{"compound": "monoclinic Sr₃GaAlAs₄", "space_group": "C2, monoclinic", "method": "the study of doping limits (r²SCAN+rVV10, against HSE06's band edges)", "p-type pinning energy relative to the VBM [eV]": -0.39, "E_CBM − E_pin for n-type doping [eV]": 0.23}
{"compound": "PbSb2O6-type SrSb2O6", "space_group": "P-31m", "method": "the study of doping limits (r²SCAN, against HSE06's band edges)", "p-type pinning energy relative to the VBM [eV]": 1.04, "E_CBM − E_pin for n-type doping [eV]": -0.75}
{"compound": "Sr3(BO3)As", "space_group": "P63/mmc", "method": "the study of doping limits (r²SCAN, against HSE06's band edges)", "p-type pinning energy relative to the VBM [eV]": -0.19, "E_CBM − E_pin for n-type doping [eV]": -0.10}
{"compound": "monoclinic Na₂HfS₃", "space_group": "C2/m, monoclinic", "method": "the study of doping limits (r²SCAN, against HSE06's band edges)", "p-type pinning energy relative to the VBM [eV]": 0.47, "E_CBM − E_pin for n-type doping [eV]": -0.14}
{"compound": "tetragonal MgSb₂O₄", "space_group": "P4₂/mbc, tetragonal", "method": "the study of doping limits (r²SCAN, against HSE06's band edges)", "p-type pinning energy relative to the VBM [eV]": 1.02, "E_CBM − E_pin for n-type doping [eV]": 0.09}
{"compound": "Cu2MgGeO4", "space_group": "C2/c", "method": "the study of doping limits (r²SCAN, against HSE06's band edges)", "p-type pinning energy relative to the VBM [eV]": -0.08, "E_CBM − E_pin for n-type doping [eV]": 0.84}
{"compound": "SrSc2Se4", "space_group": "Pnma", "method": "the study of doping limits (r²SCAN+rVV10, against HSE06's band edges)", "p-type pinning energy relative to the VBM [eV]": -0.20, "E_CBM − E_pin for n-type doping [eV]": -0.42}
{"compound": "orthorhombic SnIF", "space_group": "Pnma, orthorhombic", "method": "the study of doping limits (r²SCAN+rVV10, against HSE06's band edges)", "p-type pinning energy relative to the VBM [eV]": 0.39, "E_CBM − E_pin for n-type doping [eV]": 1.69}